First-principles data

We ran r2SCAN on Cu₇Si (Fm3̄m) and found that its root-mean-square displacement of Cu along one axis at 0 K is 0.043 Å and its root-mean-square displacement of Si along one axis at 0 K is 0.052 Å.
We ran r2SCAN on Ba₃Sc₂F₁₂ (P4/mbm) and found that its root-mean-square displacement of Ba along one axis at 0 K is 0.038 Å, its root-mean-square displacement of Sc along one axis at 0 K is 0.042 Å and its root-mean-square displacement of F along one axis at 0 K is 0.064 Å.
We ran r2SCAN on ZrSe2 (P21/m) and found that its root-mean-square displacement of Zr along one axis at 0 K is 0.039 Å and its root-mean-square displacement of Se along one axis at 0 K is 0.041 Å.
When TmPdSn (P-62m) is calculated with r2SCAN, the root-mean-square displacement of Tm along one axis at 0 K is 0.035 Å, the root-mean-square displacement of Pd along one axis at 0 K is 0.039 Å and the root-mean-square displacement of Sn along one axis at 0 K is 0.036 Å.
When niobium tetrabromide (C2/m) is calculated with r2SCAN+rVV10, the root-mean-square displacement of Nb along one axis at 0 K is 0.039 Å and the root-mean-square displacement of Br along one axis at 0 K is 0.050 Å.
When Ba₃Cu₃Sc₄O₁₂ (I4/mcm) is calculated with r2SCAN, the root-mean-square displacement of Ba along one axis at 0 K is 0.039 Å, the root-mean-square displacement of Cu along one axis at 0 K is 0.040 Å, the root-mean-square displacement of Sc along one axis at 0 K is 0.039 Å and the root-mean-square displacement of O along one axis at 0 K is 0.060 Å.
When RbBa₄Sb₃O (I4/mcm) is calculated with r2SCAN+rVV10, the root-mean-square displacement of Rb along one axis at 0 K is 0.055 Å, the root-mean-square displacement of Ba along one axis at 0 K is 0.042 Å, the root-mean-square displacement of Sb along one axis at 0 K is 0.043 Å and the root-mean-square displacement of O along one axis at 0 K is 0.067 Å.
When Na2ZnBr4 (Pnma) is calculated with r2SCAN+rVV10, the root-mean-square displacement of Na along one axis at 0 K is 0.078 Å, the root-mean-square displacement of Zn along one axis at 0 K is 0.054 Å and the root-mean-square displacement of Br along one axis at 0 K is 0.056 Å.
When K4BeAs2 (R-3m) is calculated with r2SCAN+rVV10, the root-mean-square displacement of K along one axis at 0 K is 0.071 Å, the root-mean-square displacement of Be along one axis at 0 K is 0.077 Å and the root-mean-square displacement of As along one axis at 0 K is 0.054 Å.
We ran r2SCAN+rVV10 on Ba₃As₂O (Pbam) and found that its root-mean-square displacement of Ba along one axis at 0 K is 0.041 Å, its root-mean-square displacement of As along one axis at 0 K is 0.048 Å and its root-mean-square displacement of O along one axis at 0 K is 0.069 Å.
When Er₅Sb₃ (P6₃/mcm) is calculated with r2SCAN+rVV10, the root-mean-square displacement of Er along one axis at 0 K is 0.034 Å and the root-mean-square displacement of Sb along one axis at 0 K is 0.036 Å.
When Ba₃SrSn₂ (Ibam) is calculated with r2SCAN, the root-mean-square displacement of Ba along one axis at 0 K is 0.049 Å, the root-mean-square displacement of Sr along one axis at 0 K is 0.048 Å and the root-mean-square displacement of Sn along one axis at 0 K is 0.046 Å.
When Sr3Al3TaSi2O14 (P321) is calculated with r2SCAN, the root-mean-square displacement of Sr along one axis at 0 K is 0.040 Å, the root-mean-square displacement of Al along one axis at 0 K is 0.044 Å, the root-mean-square displacement of Ta along one axis at 0 K is 0.028 Å, the root-mean-square displacement of Si along one axis at 0 K is 0.041 Å and the root-mean-square displacement of O along one axis at 0 K is 0.057 Å.
We ran r2SCAN on Heusler Rh₂MnGe and found that its root-mean-square displacement of Rh along one axis at 0 K is 0.035 Å, its root-mean-square displacement of Mn along one axis at 0 K is 0.039 Å and its root-mean-square displacement of Ge along one axis at 0 K is 0.039 Å.
We ran r2SCAN+rVV10 on beta-mercury sulfide (F4̄3m) and found that its root-mean-square displacement of Hg along one axis at 0 K is 0.051 Å and its root-mean-square displacement of S along one axis at 0 K is 0.055 Å.
We ran r2SCAN+U on AgCoPO₄ (P1̄) and found that its root-mean-square displacement of Ag along one axis at 0 K is 0.049 Å, its root-mean-square displacement of Co along one axis at 0 K is 0.043 Å, its root-mean-square displacement of P along one axis at 0 K is 0.041 Å and its root-mean-square displacement of O along one axis at 0 K is 0.060 Å.